r2SCAN on HSE06 geometries run on diamond cubic Si [Fd-3m], Sn on Si's site next to a vacancy of Si, charge 0, spin 1, about D3d symmetry (remark: the ground state is unsure) finished: total spin-up minus spin-down population of the Si atoms = 2.03 electrons, total spin-up minus spin-down population of the Sn atoms = -0.03 electrons